DFT results

r2SCAN+rVV10 predicts that one H2 molecule in amorphous SiCN:H dielectric whose H atomic fraction is 39% (represented by Si₃₆N₂₂C₂₈H₅₄) (bottleneck of one cell, centre to nearest atom in the undisturbed glass: 1.96 Å, closest contact: H–H 1.84 Å, transition state) (remark: the glass is a bond-switching model) has an overall charge on the molecule by Bader partitioning of -0.01 e, an intramolecular bond distance of 0.744 angstrom, a greatest distance moved by any atom of the glass of 0.46 angstrom and a strain energy E_strain of the host glass of 0.05 eV.
r2SCAN+rVV10 predicts that one H2 molecule in GeS₂ (amorphous) (lowest-energy interstitial site of one cell, centre 3.36 Å from the nearest pristine host atom, shortest contact with the host H···S 3.13 Å, static configuration) (remark: a learned potential made the glass) has an overall charge on the molecule by Bader partitioning of -0.01 e, an intramolecular bond distance of 0.746 angstrom, a greatest distance moved by any atom of the glass of 0.05 angstrom and a strain energy E_strain of the host glass of 0.00 eV.
r2SCAN+rVV10 gives one NH3 molecule in Si₂₈B₆P₄O₇₅ glass (a borophosphosilicate with Si, B and P in the atomic proportions 14:3:2) (saddle point at the diffusion bottleneck in one simulation cell, ring of 9 Si + 1 P + 10 O, center 2.12 Å from the nearest unperturbed host atom, closest contact d(H–O) = 1.93 Å) (remark: the glass is a bond-switching model; a lower path may be missing) an overall charge on the molecule by Bader partitioning of 0.01 e, an internuclear distance of the longest bond in the molecule of 1.017 angstrom, a greatest distance moved by any atom of the glass of 0.66 angstrom and a strain energy E_strain of the host glass of 0.55 eV.
r2SCAN+rVV10 gives one Cl2 molecule in Si₄O₅N₂ (amorphous) (at one cell's bottleneck, in a ring of 6 Si, 3 N and 3 O atoms, centred 1.85 Å from the nearest atom of the undisturbed glass, closest contact Cl to Si 2.66 Å, at the transition state) (remark: a learned potential made the glass; for the intact gas, which may also react with the glass) an overall charge on the molecule by Bader partitioning of -0.06 e, an intramolecular bond distance of 1.962 angstrom, a greatest distance moved by any atom of the glass of 0.76 angstrom and a strain energy E_strain of the host glass of 1.02 eV.
r2SCAN+rVV10 predicts that one CO2 molecule in methyl-terminated OSG (SiCOH) with Me/Si ≈ 0.67 (Si₂₇C₁₈O₄₅H₅₄ cell) (transition-state structure in one cell's limiting constriction, whose centre lies 2.02 Å from the nearest atom of the undistorted network, shortest contact 2.14 Å from guest O to host H) (remark: the glass is a bond-switching model) has an overall charge on the molecule by Bader partitioning of -0.04 e, an internuclear distance of the longest bond in the molecule of 1.167 angstrom, a greatest distance moved by any atom of the glass of 0.58 angstrom and a strain energy E_strain of the host glass of 0.30 eV.
r2SCAN+rVV10 predicts that one triplet O2 molecule in organosilicate glass (SiCOH) with CH3/Si = 1/3 (Si₃₀C₁₀O₅₅H₃₀ model) (transition-state structure in one cell's limiting constriction, whose centre lies 1.83 Å from the nearest atom of the undistorted network, shortest contact 2.46 Å from guest O to host H) (remark: the glass is a bond-switching model; the search can miss sites where the gas takes an electron or reacts) has an overall charge on the molecule by Bader partitioning of -0.02 e, a molecular spin population as a fraction of that of the isolated molecule of 0.99, an intramolecular bond distance of 1.224 angstrom, a greatest distance moved by any atom of the glass of 1.08 angstrom and a strain energy E_strain of the host glass of 0.10 eV.
r2SCAN+rVV10 gives one N2 molecule in fluorosilicate glass (SiOF) with 7% F (modelled as Si36F8O68) (at one cell's bottleneck, centred 2.49 Å from the nearest atom of the undisturbed glass, closest contact N to F 2.69 Å, at the transition state) (remark: the glass is a bond-switching model) an overall charge on the molecule by Bader partitioning of 0.00 e, an intramolecular bond distance of 1.112 angstrom, a greatest distance moved by any atom of the glass of 0.64 angstrom and a strain energy E_strain of the host glass of 0.13 eV.
r2SCAN+rVV10 predicts that one NO molecule in hybrid organosilica glass (SiCOH) with CH₂ substituted for one in four bridging oxygens (simulation cell Si₃₂C₁₆O₄₈H₃₂) (guest at the saddle point in one glass model's migration bottleneck, inside a ring with 7 Si and 7 O members, centred 2.4 Å from the nearest atom before gas insertion, tightest contact N to O 2.57 Å) (remark: the glass is a bond-switching model; the search can miss sites where the gas takes an electron or reacts) has an overall charge on the molecule by Bader partitioning of -0.02 e, a molecular spin population as a fraction of that of the isolated molecule of 0.97, an intramolecular bond distance of 1.164 angstrom, a greatest distance moved by any atom of the glass of 0.23 angstrom and a strain energy E_strain of the host glass of 0.14 eV.
r2SCAN+rVV10 gives one HCl molecule in a-SiOC (9 at.% C, H-free, Si₄₂C₁₀O₆₄ supercell) (lowest-energy interstitial site of one cell, centre 2.96 Å from the nearest pristine host atom, shortest contact with the host H···O 1.70 Å, static configuration) (remark: the glass is a bond-switching model; for the intact gas, which may also react with the glass) an overall charge on the molecule by Bader partitioning of -0.03 e, an intramolecular bond distance of 1.314 angstrom, a greatest distance moved by any atom of the glass of 0.04 angstrom and a strain energy E_strain of the host glass of 0.04 eV.
r2SCAN+rVV10 gives one HF molecule in a-Si:H with C_H = 10 at.% (simulation cell: H₁₂Si₁₀₈) (solute at rest in its lowest-energy site in one amorphous cell, centred 2.31 Å from the nearest atom of the solute-free host, minimum solute–host separation r(H–H) = 1.51 Å) (remark: a learned potential made the glass; for the intact gas, which may also react with the glass) an overall charge on the molecule by Bader partitioning of -0.08 e, an intramolecular bond distance of 0.951 angstrom, a greatest distance moved by any atom of the glass of 0.11 angstrom and a strain energy E_strain of the host glass of 0.02 eV.
r2SCAN+rVV10 predicts that one HCl molecule in SiO₂ (amorphous) (lowest-energy interstitial site of one cell, centre 3.11 Å from the nearest pristine host atom, shortest contact with the host H···O 1.85 Å, static configuration) (remark: a learned potential made the glass) has an overall charge on the molecule by Bader partitioning of -0.01 e, an intramolecular bond distance of 1.294 angstrom, a greatest distance moved by any atom of the glass of 0.09 angstrom and a strain energy E_strain of the host glass of 0.03 eV.
r2SCAN+rVV10 predicts that one CH4 molecule in OH-containing amorphous SiO₂ (OH/Si molar ratio 1/6, cell composition Si₃₆O₇₅H₆) (solute at rest in its lowest-energy site in one amorphous cell, centred 3.34 Å from the nearest atom of the solute-free host, minimum solute–host separation r(H–H) = 2.57 Å) (remark: the glass is a bond-switching model) has an overall charge on the molecule by Bader partitioning of 0.01 e, an internuclear distance of the longest bond in the molecule of 1.093 angstrom, a greatest distance moved by any atom of the glass of 0.03 angstrom and a strain energy E_strain of the host glass of 0.00 eV.